Simulation summary

Q: What does r2SCAN+rVV10 give for the thallium uranium telluride Tl5UTe4 in C2/m?
A: The energy of formation is -0.51 eV per atom.

Task: estimate the DFT-r2SCAN result for the Zr-Mo-Zn compound Zr6MoZn in I4/mmm.
Answer: energy of formation -0.07 eV per atom

Task: estimate the DFT-r2SCAN result for kappa-phase Hf9Re4B.
Answer: energy of formation -0.38 eV per atom

Q: What does DFT-r2SCAN give for Sr3Au2Zn3 in Cmcm?
A: The energy of formation is -0.52 eV per atom.